Calculated properties

AuCoO₂ in P6₃/mmc, hexagonal, Zn-on-Co substitution, sublattice concentration 1/8 by LDA (remark: doubtful: the moment doesn't fit the electron count, so bands are partly filled on this k-mesh) → calculated energy gap between occupied and unoccupied states 0.000 eV
CoRuP2 in P21/m by r2SCAN → shortest interatomic contact 2.225 Å
ScGeSe(100) slab in P4/nmm, tetragonal, 5.5 Å thick film by r2SCAN (remark: doubtful) → density of electronic states g(E) within roughly 0.2 eV on either side of the Fermi level 0.359 states/eV per atom
Sc3RhCu2 in P-3m1, (10-10) surface, 11.8 Å film by r2SCAN → average nearest-neighbor distance 2.686 Å, slab thickness d between the centres of the outermost atoms 10.52 Å, shortest interatomic contact 2.551 Å
Pb₃CdSn₂Se₆ in P1, triclinic, neutral Cd-on-Pb antisite defect (site 3 of 3), 24-atom simulation cell, with respect to the elemental phases by PBEsol → defect formation enthalpy ΔH_f 0.28 eV
Pb₄SnSSe₄(100) slab in I4/m, tetragonal, 9.5 Å thick film by HSE06 → electron affinity 3.47 eV
Bi₄SeTe₅ in Imm2, orthorhombic by SevenNet-0 (machine-learned potential) → average volume per atom 33.6 Å3/atom
CdHg₄SSe₄(100) slab in I4̄m2, tetragonal, 4.3 Å thick film by HSE06 → calculated minimum direct band gap 2.018 eV
VFeGa(110) slab in I4mm, tetragonal, 10.0 Å thick film by r2SCAN → surface energy σ 1.92 J/m2
Ta5Si3N in P63/mcm by HSE06 → density of electronic states g(E) within roughly 0.4 eV on either side of the Fermi level 0.275 states/eV per atom
Ta2WMo5N8 in P3m1, V substituting for Mo (site 4 of 5), 20% V by HSE06 → density of electronic states g(E) within roughly 0.4 eV on either side of the Fermi level 0.267 states/eV per atom
Ag₅Cu₂(100) slab in C2/m, monoclinic, 14.2 Å thick film by LDA → work function Φ 4.51 eV